DFT results

Task: estimate the r²SCAN+rVV10 and r²SCAN result for W<sub>3</sub>MoSe<sub>8</sub> (P-6m2).
Answer: largest shear thickness coupling k2 0.0 %, largest clamped film e31f 0.05 C/m² and largest harvesting figure 0 GPa

Q: What does r²SCAN+rVV10 give for CdZnSn2Sb4 (I-4)?
A: The vibrational free energy (50 K) is 21 meV/atom, the vibrational free energy (100 K) is 14 meV/atom, the vibrational free energy (200 K) is -14 meV/atom, the vibrational free energy (298 K) is -53 meV/atom, the vibrational free energy (600 K) is -217 meV/atom and the vibrational free energy (1000 K) is -495 meV/atom.

Task: estimate the r²SCAN+U result for Y<sub>2</sub>Mo<sub>2</sub>O<sub>7</sub> (I4<sub>1</sub>/a).
Answer: mean linear thermal expansion at 300 K 9.6 ppm/K, mean linear thermal expansion from 300 to 1000 K 10.8 ppm/K, fully quasi harmonic thermal expansion at 300 K 10.4 ppm/K, mean Gruneisen parameter at 300 K 2.11, thermal pressure at 300 K 5.5 MPa/K and zero point swelling 0.65 % of volume

Q: What does r²SCAN+U give for SrMoO3 (P4/mmm)?
A: The strongest Raman line efficiency is 0 ×10⁻⁹ per cm per sr and the total Raman efficiency is 0 ×10⁻⁹ per cm per sr.